Relaxed structures from a DFT study of an S vacancy near the interface of amorphous Al2O3 on monolayer MoS2

They can include metastable forms and reference structures, such as a clean host or a free molecule. Learned potentials proposed many of the starting structures, and made any amorphous part.

A reaction's end (Al60H9Mo16O94S31, charge +1), relaxed in r2SCAN+rVV10:
210
Lattice="12.6898 0 0 0 10.9897 0 0 0 19.6064" pbc="T T T"
S 3.632 1.667 1.521
S 6.822 1.675 1.53
S 2.02 4.42 1.54
S 5.226 4.42 1.521
S 0.371 7.171 1.536
S 3.639 7.16 1.516
S 5.245 9.902 1.544
S 0.408 1.686 1.602
S 9.97 1.693 1.555
S 8.433 4.492 1.561
S 11.517 4.491 1.553
S 6.887 7.171 1.569
S 11.483 9.848 1.581
S 2.034 9.894 1.552
S 8.427 9.851 1.572
Mo 11.535 0.743 3.115
Mo 2.04 0.763 3.083
Mo 5.223 0.76 3.083
Mo 8.391 0.751 3.099
Mo 0.439 3.536 3.117
Mo 3.627 3.504 3.077
Mo 6.812 3.516 3.09
Mo 9.977 3.546 3.117
Mo 5.225 6.243 3.088
Mo 2.031 6.256 3.072
Mo 11.506 6.289 3.132
Mo 0.411 8.977 3.1
Mo 3.645 8.98 3.081
Mo 6.832 8.99 3.121
Mo 8.439 6.278 3.158
Mo 9.962 8.955 3.178
S 3.631 1.671 4.629
S 6.801 1.681 4.649
S 2.049 4.439 4.643
S 5.212 4.412 4.639
S 3.626 7.153 4.638
S 2.034 9.891 4.597
S 5.215 9.919 4.648
S 0.45 1.679 4.658
S 9.966 1.688 4.652
S 8.378 4.441 4.684
S 11.563 4.48 4.667
S 0.443 7.148 4.66
S 6.806 7.147 4.676
S 9.98 7.169 4.721
S 8.401 9.923 4.701
S 11.54 9.908 4.694
H 1.967 10.64 6.584
H 8.317 7.022 6.757
H 9.03 2.043 7.079
H 3.201 2.325 7.308
O 11.371 3.516 7.326
O 2.23 2.633 7.354
O 2.28 10.909 7.461
O 10.542 9.158 7.638
O 11.648 6.59 7.683
O 8.507 6.909 7.7
O 12.338 0.648 7.826
O 4.704 2.038 7.773
O 9.436 1.656 7.86
O 0.748 8.904 7.858
O 6.632 4.56 7.975
O 3.843 4.791 8.098
Al 11.996 4.9 8.11
O 1.065 5.345 8.053
Al 1.331 1.312 8.229
Al 11.234 2.032 8.166
Al 10.223 7.561 8.166
Al 11.99 9.879 8.212
Al 0.769 7.15 8.292
O 2.722 7.576 8.306
Al 5.24 3.61 8.383
O 4.54 9.889 8.445
Al 2.189 4.058 8.467
Al 2.519 9.378 8.467
Al 7.115 6.076 8.576
O 5.609 7.139 8.58
Al 5.143 0.612 8.692
Al 3.95 6.419 8.754
O 6.814 1.079 9.124
O 0.489 2.766 9.215
Al 8.532 1.406 9.389
Al 5.529 8.728 9.38
O 2.352 1.1 9.671
O 11.567 4.842 9.848
O 10.866 1.937 9.932
O 10.104 7.239 9.876
O 0.241 7.319 10.004
O 12.012 9.907 10.001
O 9.359 0.048 10.155
O 5.256 3.41 10.185
O 2.621 3.762 10.157
O 2.172 9.642 10.245
O 7.605 6.184 10.276
O 6.892 9.351 10.258
O 4.857 0.555 10.511
O 3.693 6.172 10.518
O 8.012 2.576 10.634
Al 1.612 2.384 10.652
Al 11.783 3.285 10.665
Al 11.523 6.418 10.735
Al 11.211 0.295 10.807
Al 6.191 1.94 10.844
O 4.669 8.565 10.913
Al 0.573 8.861 10.903
Al 3.131 0.141 10.956
Al 3.984 4.462 11.098
Al 8.24 10.113 11.09
Al 8.929 7.16 11.28
O 0.15 0.916 11.396
Al 3.41 7.571 11.627
Al 6.827 5.614 11.739
O 0.489 3.247 11.842
O 9.173 8.84 11.837
Al 5.646 9.945 11.765
O 7.068 0.171 12.024
Al 8.844 3.132 12.05
O 10.56 3.542 12.029
O 10.225 6.239 12.084
O 1.755 7.942 12.149
O 2.611 1.672 12.152
O 5.315 4.972 12.28
O 12.561 5.714 12.256
O 12.046 8.438 12.322
O 3.922 10.347 12.44
O 10.62 10.853 12.499
O 5.873 2.294 12.618
O 2.865 4.399 12.64
O 7.718 4.34 12.667
O 7.716 6.822 12.688
Al 0.749 1.544 12.915
Al 10.541 9.133 13.019
Al 0.997 4.443 13.094
Al 10.953 4.958 13.076
Al 0.448 7.189 13.135
O 8.816 1.838 13.221
O 6.22 9.029 13.234
O 4.006 7.143 13.315
Al 7.08 1.267 13.62
Al 3.202 2.718 13.616
Al 10.313 1.069 13.716
Al 6.078 3.834 13.66
O 1.417 0.044 13.809
Al 3.155 10.836 13.884
Al 3.374 5.614 14.006
Al 8.124 5.756 14.027
O 12.002 1.553 14.098
O 1.476 2.87 14.146
O 1.547 5.892 14.16
Al 4.906 8.391 14.177
O 12.175 4.357 14.316
O 9.65 4.861 14.311
O 4.333 3.909 14.486
O 9.445 8.667 14.465
O 3.749 1.31 14.67
O 12.069 7.162 14.672
O 6.856 2.653 14.829
O 6.566 5.289 14.754
Al 7.487 9.167 14.753
O 6.927 10.932 14.822
O 11.694 9.77 14.923
O 3.678 9.509 14.964
Al 0.248 10.967 15.107
O 9.758 0.446 15.222
Al 12.607 2.843 15.389
O 6.022 8.199 15.536
Al 0.051 5.654 15.663
O 8.437 6.609 15.706
Al 10.134 7.134 15.732
O 3.671 5.919 15.809
Al 9.937 4.35 16.02
Al 12.518 8.396 16
Al 10.024 9.81 16.029
O 10.812 2.826 16.23
Al 4.404 4.355 16.241
O 1.135 9.635 16.194
O 0.507 1.309 16.274
Al 4.084 1.452 16.419
O 11.004 5.685 16.41
O 8.225 9.638 16.44
O 0.69 4.137 16.49
Al 7.15 5.503 16.457
Al 2.85 9.559 16.518
Al 7.085 0.068 16.646
Al 7.021 2.784 16.592
O 0.956 7.018 16.624
Al 9.864 1.406 16.691
O 3.371 3.031 16.83
O 8.348 4.157 16.756
O 10.872 8.352 16.769
O 5.743 1.372 16.909
O 5.924 4.203 17.044
O 8.17 1.479 17.148
Al 2.62 6.633 17.094
O 3.01 0.22 17.22
Al 5.481 8.208 17.177
O 3.631 8.169 17.345
O 10.568 -0.001 17.485
Al 1.981 3.84 17.632
Al 1.356 0.812 17.707
O 6.324 6.718 17.701
O 5.933 9.846 17.717
H 11.333 10.84 18.074
O 2.689 5.305 18.183
H 5.446 10.297 18.418
H 6.062 6.243 18.501
O 1.545 2.386 18.578
O 0.326 10.824 18.671
H 0.6 10.114 19.253
H 1.03 2.39 19.409

A reaction's end (Al60H9Mo16O94S31, charge +1), relaxed in r2SCAN+rVV10:
210
Lattice="12.6898 0 0 0 10.9897 0 0 0 19.6064" pbc="T T T"
H 8.416 9.715 0.238
S 3.676 1.561 1.498
S 6.854 1.591 1.487
S 10.043 1.613 1.518
S 2.076 4.312 1.522
S 5.264 4.315 1.487
S 8.488 4.397 1.53
S 11.586 4.388 1.535
S 0.435 7.064 1.511
S 3.682 7.052 1.484
S 6.928 7.051 1.521
S 11.563 9.742 1.542
S 2.083 9.79 1.519
S 5.268 9.798 1.506
S 0.467 1.579 1.588
S 8.48 9.753 1.599
Mo 8.443 0.696 3.047
Mo 2.086 6.148 3.049
Mo 5.277 6.136 3.049
Mo 2.092 0.648 3.065
Mo 11.585 0.637 3.09
Mo 5.275 0.654 3.054
Mo 0.497 3.428 3.103
Mo 3.679 3.398 3.058
Mo 6.857 3.419 3.053
Mo 10.035 3.45 3.09
Mo 8.49 6.184 3.12
Mo 11.575 6.183 3.111
Mo 10.059 8.816 3.139
Mo 0.472 8.873 3.072
Mo 3.689 8.874 3.053
Mo 6.846 8.868 3.072
S 0.501 1.567 4.641
S 3.686 1.562 4.61
S 6.854 1.586 4.614
S 10.016 1.591 4.625
S 2.106 4.336 4.627
S 5.266 4.313 4.612
S 8.427 4.346 4.649
S 11.619 4.371 4.65
S 0.502 7.042 4.643
S 3.684 7.045 4.609
S 6.854 7.042 4.64
S 2.089 9.779 4.583
S 5.264 9.808 4.619
S 8.454 9.821 4.611
S 10.039 7.056 4.698
S 11.597 9.795 4.668
H 1.877 10.624 6.583
H 8.278 7.048 6.785
H 9.107 2.328 7.207
H 3.211 2.362 7.295
O 2.233 2.663 7.322
O 11.329 3.574 7.33
O 2.261 10.926 7.418
O 10.519 9.19 7.628
O 11.62 6.633 7.683
O 8.482 6.938 7.724
O 12.328 0.678 7.816
O 4.695 2.071 7.757
O 0.725 8.94 7.841
O 9.458 1.754 7.896
O 6.615 4.592 7.997
O 1.042 5.381 8.043
O 3.82 4.818 8.099
Al 11.972 4.949 8.12
Al 1.334 1.337 8.193
Al 11.294 2.104 8.229
Al 10.198 7.601 8.188
Al 11.966 9.915 8.211
Al 0.752 7.189 8.293
O 2.701 7.608 8.297
Al 5.219 3.639 8.399
O 4.515 9.925 8.431
Al 2.159 4.08 8.458
Al 2.506 9.413 8.462
Al 7.089 6.107 8.616
O 5.583 7.167 8.583
Al 5.129 0.648 8.693
Al 3.922 6.445 8.764
O 6.798 1.121 9.121
O 0.462 2.788 9.146
Al 8.511 1.459 9.393
Al 5.499 8.761 9.375
O 2.338 1.138 9.642
O 11.54 4.897 9.856
O 10.073 7.28 9.895
O 10.887 1.983 9.988
O 0.219 7.361 9.998
O 11.986 9.94 9.995
O 9.343 0.099 10.152
O 5.213 3.423 10.192
O 2.57 3.788 10.152
O 6.865 9.39 10.235
O 2.143 9.686 10.228
O 7.57 6.227 10.317
O 4.83 0.584 10.502
O 3.659 6.197 10.521
Al 1.552 2.399 10.632
O 7.987 2.623 10.643
Al 11.708 3.374 10.724
Al 11.212 0.331 10.819
Al 11.503 6.478 10.758
Al 6.169 1.963 10.865
O 4.633 8.597 10.901
Al 0.559 8.902 10.902
Al 3.097 0.186 10.95
Al 3.945 4.483 11.104
Al 8.206 10.16 11.071
Al 8.895 7.199 11.313
O 0.179 0.92 11.388
Al 3.395 7.592 11.642
O 0.443 3.275 11.829
Al 6.799 5.659 11.792
O 9.13 8.889 11.838
Al 5.606 9.987 11.755
O 7.03 0.225 11.994
O 2.583 1.711 12.138
Al 8.796 3.175 12.078
O 10.502 3.618 12.053
O 10.211 6.309 12.111
O 1.736 7.982 12.144
O 5.28 5.004 12.285
O 12.538 5.751 12.252
O 12.023 8.466 12.311
O 3.884 10.388 12.425
O 10.62 10.881 12.503
O 5.843 2.327 12.632
O 2.833 4.429 12.64
O 7.673 4.371 12.703
O 7.702 6.851 12.743
Al 0.739 1.57 12.916
Al 10.51 9.156 13.005
Al 0.968 4.474 13.09
Al 10.91 5.021 13.112
Al 0.435 7.221 13.136
O 8.796 1.852 13.215
O 6.183 9.071 13.202
O 3.984 7.17 13.327
Al 7.056 1.295 13.624
Al 3.181 2.751 13.611
Al 10.295 1.096 13.718
Al 6.056 3.868 13.694
O 1.397 0.072 13.816
Al 3.133 10.865 13.882
Al 3.35 5.639 14.024
O 11.981 1.592 14.087
O 1.448 2.9 14.134
Al 8.072 5.795 14.117
O 1.522 5.926 14.153
Al 4.89 8.431 14.178
O 12.15 4.398 14.311
O 9.611 4.886 14.332
O 4.307 3.935 14.484
O 9.441 8.717 14.47
O 3.723 1.342 14.662
O 12.06 7.204 14.673
O 6.848 2.668 14.834
O 6.522 5.309 14.826
Al 7.471 9.185 14.763
O 6.94 10.952 14.811
O 3.634 9.531 14.945
O 11.697 9.805 14.946
Al 0.233 0.022 15.114
O 9.766 0.485 15.236
Al 12.572 2.885 15.386
O 6.008 8.288 15.516
Al 0.043 5.696 15.666
O 8.435 6.646 15.731
O 3.617 5.915 15.83
Al 10.114 7.174 15.766
Al 9.898 4.401 16.048
Al 12.517 8.432 16
Al 10.016 9.848 16.028
O 10.786 2.872 16.237
Al 4.419 4.384 16.244
O 0.48 1.35 16.274
O 1.118 9.698 16.268
Al 4.069 1.493 16.41
O 10.997 5.725 16.418
O 0.663 4.168 16.479
Al 2.863 9.573 16.524
O 8.233 9.677 16.457
Al 7.056 0.08 16.645
Al 7.01 2.815 16.598
Al 7.082 5.576 16.611
O 0.951 7.065 16.622
Al 9.836 1.453 16.697
O 3.349 3.07 16.826
O 8.324 4.194 16.795
O 10.871 8.399 16.788
O 5.721 1.366 16.896
O 5.896 4.15 17.072
Al 2.619 6.667 17.13
O 3.011 0.249 17.214
O 8.146 1.497 17.162
Al 5.559 8.134 17.207
O 3.628 8.194 17.347
O 10.534 0.056 17.536
Al 1.956 3.871 17.617
Al 1.349 0.814 17.682
O 6.328 6.719 17.716
O 5.955 9.846 17.727
H 11.342 10.952 18.072
O 2.578 5.345 18.235
H 5.337 10.33 18.287
O 1.516 2.398 18.556
H 0.46 9.911 18.792
O 0.377 10.866 18.768
H 0.998 2.411 19.378

A reaction's end (Al60H9Mo16O94S31, charge +1), relaxed in r2SCAN+rVV10:
210
Lattice="12.6898 0 0 0 10.9897 0 0 0 19.6064" pbc="T T T"
H 8.36 4.445 0.21
S 3.532 1.669 1.485
S 6.711 1.662 1.475
S 9.887 1.683 1.498
S 1.924 4.43 1.505
S 5.097 4.436 1.466
S 11.445 4.502 1.505
S 0.283 7.181 1.502
S 3.539 7.173 1.483
S 6.781 7.208 1.512
S 1.945 9.896 1.521
S 5.138 9.905 1.511
S 8.33 9.868 1.529
S 11.401 9.86 1.54
S 0.324 1.692 1.563
S 8.322 4.502 1.572
Mo 5.126 0.764 3.044
Mo 3.526 3.513 3.04
Mo 6.674 3.505 3.023
Mo 1.937 6.261 3.041
Mo 5.136 6.254 3.042
Mo 1.945 0.766 3.05
Mo 8.296 0.77 3.054
Mo 11.444 0.753 3.073
Mo 0.347 3.546 3.081
Mo 9.911 3.532 3.053
Mo 11.409 6.301 3.09
Mo 8.35 6.353 3.099
Mo 0.319 8.987 3.066
Mo 3.547 8.987 3.058
Mo 6.735 9.004 3.084
Mo 9.87 8.986 3.138
S 0.357 1.689 4.624
S 3.538 1.678 4.595
S 6.701 1.695 4.604
S 9.876 1.702 4.61
S 1.953 4.444 4.614
S 5.114 4.421 4.595
S 8.278 4.459 4.576
S 11.463 4.485 4.628
S 0.344 7.154 4.626
S 3.538 7.154 4.605
S 6.718 7.164 4.635
S 1.935 9.9 4.572
S 5.121 9.931 4.618
S 9.886 7.198 4.681
S 8.309 9.948 4.662
S 11.449 9.927 4.66
H 1.94 10.592 6.589
H 8.343 7 6.787
H 9.154 2.249 7.186
H 3.255 2.33 7.297
O 2.278 2.632 7.326
O 11.395 3.535 7.317
O 2.32 10.89 7.428
O 10.57 9.155 7.635
O 11.663 6.597 7.684
O 8.53 6.9 7.73
O 12.384 0.642 7.817
O 4.741 2.034 7.761
O 0.777 8.903 7.845
O 9.514 1.711 7.898
O 6.659 4.557 7.997
O 1.089 5.349 8.048
O 3.865 4.782 8.106
Al 12.019 4.913 8.118
Al 1.387 1.3 8.199
Al 11.348 2.069 8.225
Al 10.246 7.567 8.195
Al 12.019 9.88 8.214
Al 0.801 7.154 8.299
O 2.75 7.572 8.307
Al 5.264 3.602 8.403
O 4.569 9.887 8.439
Al 2.202 4.045 8.466
Al 2.559 9.377 8.47
Al 7.136 6.07 8.619
O 5.631 7.13 8.59
Al 5.178 0.611 8.696
Al 3.971 6.408 8.771
O 6.848 1.081 9.121
O 0.513 2.755 9.153
Al 8.562 1.42 9.395
Al 5.551 8.724 9.384
O 2.389 1.104 9.649
O 11.586 4.859 9.854
O 10.121 7.246 9.903
O 10.937 1.947 9.984
O 0.266 7.325 10.002
O 12.038 9.905 9.998
O 9.393 0.061 10.159
O 5.263 3.387 10.197
O 2.618 3.753 10.158
O 6.918 9.35 10.246
O 2.194 9.651 10.235
O 7.618 6.191 10.32
O 4.88 0.548 10.507
O 3.71 6.16 10.528
Al 1.601 2.363 10.638
O 8.036 2.585 10.643
Al 11.759 3.336 10.723
Al 11.261 0.295 10.821
Al 11.55 6.44 10.763
Al 6.218 1.926 10.869
O 4.684 8.56 10.91
Al 0.608 8.865 10.907
Al 3.148 0.151 10.957
Al 3.994 4.446 11.111
Al 8.259 10.123 11.082
Al 8.943 7.165 11.321
O 0.228 0.888 11.39
Al 3.445 7.556 11.648
O 0.492 3.24 11.833
Al 6.845 5.623 11.792
Al 5.657 9.949 11.764
O 9.182 8.853 11.851
O 7.08 0.186 12.002
O 2.632 1.675 12.145
Al 8.844 3.139 12.077
O 10.551 3.578 12.053
O 10.255 6.266 12.117
O 1.786 7.944 12.147
O 5.328 4.967 12.292
O 12.585 5.714 12.254
O 12.073 8.428 12.312
O 3.934 10.353 12.433
O 10.672 10.845 12.504
O 5.893 2.29 12.638
O 2.882 4.391 12.646
O 7.72 4.335 12.701
O 7.746 6.816 12.745
Al 0.786 1.535 12.921
Al 10.569 9.122 13.02
Al 1.016 4.438 13.093
Al 10.955 4.979 13.116
Al 0.484 7.184 13.138
O 8.843 1.816 13.213
O 6.231 9.034 13.214
O 4.032 7.133 13.333
Al 7.105 1.258 13.631
Al 3.227 2.713 13.619
Al 10.342 1.062 13.715
Al 6.104 3.83 13.696
O 1.443 0.037 13.82
Al 3.18 10.827 13.89
Al 3.398 5.602 14.028
O 12.026 1.559 14.089
O 1.495 2.866 14.139
Al 8.121 5.757 14.114
O 1.571 5.888 14.156
Al 4.935 8.393 14.188
O 12.196 4.363 14.314
O 9.651 4.835 14.336
O 4.357 3.895 14.491
O 9.496 8.663 14.478
O 3.768 1.304 14.672
O 12.113 7.168 14.674
O 6.907 2.639 14.838
O 6.573 5.269 14.828
Al 7.511 9.154 14.769
O 6.973 10.921 14.82
O 11.744 9.767 14.935
O 3.678 9.494 14.954
Al 0.277 10.976 15.117
O 9.804 0.446 15.227
Al 12.616 2.851 15.388
O 6.054 8.242 15.523
Al 0.088 5.662 15.668
O 8.483 6.598 15.734
O 3.665 5.876 15.833
Al 10.156 7.149 15.764
Al 12.565 8.397 16.002
Al 10.062 9.813 16.035
Al 9.938 4.372 16.055
O 10.826 2.841 16.238
O 0.525 1.318 16.272
Al 4.461 4.344 16.252
O 1.161 9.666 16.277
Al 4.113 1.451 16.421
O 11.039 5.695 16.417
O 8.276 9.638 16.445
O 0.705 4.135 16.483
Al 2.909 9.537 16.535
Al 7.05 2.772 16.602
Al 7.124 5.544 16.605
O 0.999 7.028 16.625
Al 7.101 0.038 16.659
Al 9.88 1.416 16.687
O 3.393 3.03 16.834
O 8.375 4.168 16.845
O 10.923 8.365 16.789
O 5.768 1.336 16.904
O 5.943 4.114 17.075
Al 2.667 6.629 17.132
O 3.05 0.214 17.226
O 8.193 1.465 17.163
Al 5.608 8.095 17.216
O 3.674 8.154 17.353
O 10.596 0.024 17.504
Al 2 3.834 17.619
Al 1.385 0.781 17.685
O 6.374 6.674 17.724
O 5.984 9.809 17.714
H 11.375 10.913 18.081
O 2.633 5.305 18.235
H 5.414 10.275 18.335
O 1.553 2.366 18.561
H 0.469 9.904 18.824
O 0.386 10.858 18.768
H 0.982 2.39 19.349

A reaction's end (Al60H9Mo16O94S31, charge +1), relaxed in r2SCAN+rVV10:
210
Lattice="12.6898 0 0 0 10.9897 0 0 0 19.6064" pbc="T T T"
S 3.7 1.561 1.515
S 6.883 1.571 1.524
S 10.04 1.598 1.546
S 2.099 4.312 1.533
S 5.289 4.311 1.508
S 8.488 4.37 1.55
S 11.603 4.369 1.543
S 0.464 7.064 1.518
S 3.707 7.055 1.502
S 6.936 7.064 1.547
S 2.104 9.791 1.533
S 5.313 9.795 1.536
S 0.488 1.581 1.6
S 8.489 9.772 1.556
S 11.568 9.773 1.562
H 10.026 7.08 2.145
Mo 11.607 0.644 3.105
Mo 2.112 0.652 3.078
Mo 5.291 0.654 3.079
Mo 8.46 0.653 3.09
Mo 0.513 3.432 3.112
Mo 3.698 3.398 3.076
Mo 6.879 3.413 3.079
Mo 10.049 3.447 3.111
Mo 5.295 6.138 3.068
Mo 2.103 6.151 3.058
Mo 8.49 6.169 3.129
Mo 11.592 6.179 3.106
Mo 0.482 8.875 3.083
Mo 3.712 8.873 3.072
Mo 6.907 8.882 3.109
Mo 10.036 8.873 3.15
S 3.699 1.563 4.629
S 6.868 1.578 4.642
S 2.121 4.339 4.64
S 5.282 4.311 4.634
S 0.515 7.046 4.645
S 3.699 7.045 4.626
S 2.103 9.779 4.591
S 5.287 9.809 4.639
S 0.522 1.575 4.653
S 10.038 1.588 4.651
S 8.443 4.342 4.672
S 11.637 4.378 4.662
S 6.873 7.041 4.66
S 10.048 7.069 4.71
S 8.475 9.823 4.687
S 11.612 9.808 4.68
H 1.888 10.608 6.581
H 8.28 7.043 6.788
H 9.134 2.338 7.219
H 3.23 2.353 7.29
O 2.25 2.654 7.311
O 11.335 3.569 7.322
O 2.276 10.914 7.412
O 10.529 9.182 7.619
O 11.624 6.627 7.677
O 8.49 6.931 7.725
O 12.341 0.669 7.807
O 4.707 2.061 7.75
O 0.736 8.931 7.831
O 9.477 1.752 7.902
O 6.624 4.584 7.995
O 1.048 5.373 8.034
O 3.827 4.807 8.094
Al 11.978 4.943 8.116
Al 1.35 1.327 8.181
Al 11.321 2.102 8.234
Al 10.206 7.596 8.188
Al 11.977 9.907 8.204
Al 0.762 7.181 8.287
O 2.71 7.598 8.29
Al 5.227 3.63 8.395
O 4.528 9.914 8.427
Al 2.163 4.068 8.451
Al 2.52 9.403 8.459
Al 7.097 6.099 8.618
O 5.592 7.158 8.58
Al 5.139 0.638 8.688
Al 3.931 6.435 8.759
O 6.806 1.11 9.115
O 0.473 2.778 9.122
Al 8.518 1.451 9.39
Al 5.511 8.751 9.375
O 2.348 1.131 9.634
O 11.543 4.892 9.851
O 10.079 7.281 9.895
O 10.906 1.978 9.992
O 0.227 7.354 9.99
O 11.996 9.932 9.987
O 2.57 3.778 10.145
O 9.352 0.093 10.15
O 5.216 3.411 10.186
O 6.879 9.379 10.236
O 2.153 9.678 10.221
O 7.577 6.222 10.318
O 4.837 0.573 10.497
O 3.665 6.186 10.514
Al 1.55 2.386 10.622
O 7.992 2.616 10.638
Al 11.699 3.378 10.735
Al 11.224 0.322 10.816
Al 11.508 6.478 10.758
Al 3.103 0.18 10.947
Al 6.174 1.953 10.863
O 4.643 8.586 10.898
Al 0.568 8.893 10.896
Al 3.947 4.471 11.099
Al 8.219 10.153 11.075
Al 8.901 7.2 11.318
O 0.198 0.906 11.379
Al 3.404 7.58 11.637
O 0.443 3.265 11.82
Al 6.802 5.655 11.791
O 9.143 8.887 11.848
Al 5.612 9.979 11.754
O 7.035 0.217 11.992
O 2.588 1.703 12.132
Al 8.793 3.17 12.077
O 10.498 3.617 12.057
O 10.216 6.304 12.107
O 1.745 7.973 12.135
O 12.543 5.742 12.243
O 5.283 4.996 12.278
O 12.032 8.454 12.298
O 3.889 10.381 12.421
O 10.633 10.876 12.496
O 5.846 2.319 12.628
O 2.836 4.417 12.632
O 7.672 4.365 12.701
O 7.704 6.847 12.744
Al 0.747 1.559 12.911
Al 10.534 9.153 13.022
Al 0.971 4.464 13.082
Al 10.91 5.022 13.114
Al 0.446 7.21 13.127
O 8.797 1.845 13.21
O 6.184 9.063 13.202
O 3.989 7.158 13.323
Al 7.056 1.287 13.624
Al 3.184 2.741 13.605
Al 10.297 1.091 13.708
Al 6.058 3.86 13.689
O 1.401 0.065 13.813
Al 3.137 10.856 13.879
Al 3.353 5.628 14.02
O 11.984 1.585 14.078
O 1.451 2.892 14.126
Al 8.067 5.792 14.121
O 1.528 5.914 14.143
Al 4.89 8.421 14.177
O 12.152 4.391 14.304
O 9.609 4.888 14.33
O 4.309 3.926 14.477
O 9.449 8.69 14.472
O 3.727 1.334 14.658
O 12.072 7.192 14.658
O 6.85 2.663 14.829
O 6.517 5.301 14.824
Al 7.466 9.18 14.762
O 6.931 10.946 14.81
O 3.629 9.519 14.941
O 11.7 9.788 14.908
Al 0.23 0.013 15.106
O 9.766 0.472 15.22
Al 12.571 2.878 15.378
O 6.006 8.273 15.513
Al 0.041 5.689 15.658
O 8.426 6.635 15.739
O 3.614 5.901 15.828
Al 10.1 7.174 15.766
Al 9.895 4.399 16.044
Al 12.518 8.421 15.982
Al 10.014 9.839 16.024
O 10.784 2.868 16.222
Al 4.423 4.374 16.238
O 0.478 1.342 16.266
O 1.11 9.693 16.266
Al 4.072 1.483 16.408
O 10.994 5.724 16.41
O 8.232 9.666 16.438
O 0.661 4.16 16.471
Al 2.859 9.565 16.521
Al 7.056 0.067 16.649
Al 7.011 2.803 16.595
Al 7.076 5.566 16.613
O 0.952 7.056 16.613
Al 9.837 1.446 16.68
O 3.349 3.062 16.821
O 8.324 4.186 16.795
O 10.881 8.395 16.776
O 5.724 1.362 16.896
O 8.15 1.488 17.15
O 5.896 4.137 17.07
Al 2.617 6.656 17.125
O 3.007 0.242 17.206
Al 5.555 8.124 17.204
O 3.62 8.183 17.343
O 10.563 0.052 17.492
Al 1.955 3.864 17.608
Al 1.346 0.806 17.676
O 6.309 6.702 17.715
O 5.936 9.839 17.701
H 11.322 10.934 18.088
O 2.566 5.338 18.237
H 5.358 10.314 18.308
O 1.513 2.392 18.551
H 0.456 9.902 18.771
O 0.398 10.859 18.786
H 0.994 2.408 19.371
